First-principles data

compound; symmetry; method; density of states within about 0.2 eV of the Fermi level [states/eV per atom]; mean Fermi velocity [10⁵ m/s]
NbCo2Ti; P4/mmm; RPBE; 0.731; 3.124